DFT results

OsO2 (P42/mnm) was studied in r²SCAN, where its formation energy equals -1.1 eV atom⁻¹. In experiments on OsO2 (P42/mnm), the formation enthalpy is -70.4 kcal/mol (298 K).
orthorhombic BiO₄Ta was studied in vdW-DF3-opt2, where its formation energy equals -2.4 eV atom⁻¹.
orthorhombic FeO₃Y (#62) was studied in LAK, where its formation energy equals -2.9 eV atom⁻¹.
Within PBE+U, ureyite (CrNaO₆Si₂) is found to have a formation energy of -2.8 eV atom⁻¹.